α-cristobalite SiO2(101) surface with 2.4 trimethylsiloxy groups/nm² and 2.4 OH/nm², etch step (*O)Si(CH3)3 + SF4(g) → (*O)SiF(CH3)2 + CH3(SF3)(g) (SF4 replacing CH3), cell area 1.63 nm² / ωB97M-V//r2SCAN+rVV10 (remark: not checked against measurements; a better way to the gas may need less) / product desorption energy 0.62 eV